Calculated properties

tungstia in P2_1/c, O-site N, on the 4e site with 2 W neighbours at a mean 1.97 Å
functional: DD-RSH-CAM
closest nitrogen–oxygen distance, charge state +7: 1.05 Å
N displacement from the ideal lattice site, charge state +7: 1.59 Å
closest nitrogen–oxygen distance, charge state +6: 1.21 Å
N displacement from the ideal lattice site, charge state +6: 1.80 Å
closest nitrogen–oxygen distance, charge state +5: 1.21 Å
N displacement from the ideal lattice site, charge state +5: 1.82 Å